hydroxylated monoclinic HfO₂(1̄11) surface (2.3 terminal OH/nm², 2.3 bridging OH/nm²), surface Hf atom (bonded to 6 O, and to Cl of the adsorbate; 1.5 Å below the adsorbate-free surface's top heavy atom; one of 2 alike) beside reacted Si(nPr)Cl3 (split into C3H7Cl2Si (on Hf and O) and Cl (on Hf)), coverage 0.76 per nm² / r2SCAN on r2SCAN+rVV10 geometries (remark: other products may be lower) / Q_Bader of Hf (ground state) 2.62 e / Hf Bader charge (core-hole state, incl. hole charge) 2.74 e / initial-state ΔBE(Hf 4f7/2) range across like atoms (max − min) 0.06 eV